Simulation summary

r2SCAN+rVV10 predicts that CaZrSb (#129) has a number of 4d electrons per zirconium atom in filled states of 3.3, a Zr 4d-band center vs. E_F (occupied states) of -1.31 eV, a number of 5s electrons per antimony atom in filled states of 1.6, a Sb 5s-band center vs. E_F (occupied states) of -9.74 eV, a number of 5p electrons per antimony atom in filled states of 4.4 and a Sb 5p-band center vs. E_F (occupied states) of -2.97 eV.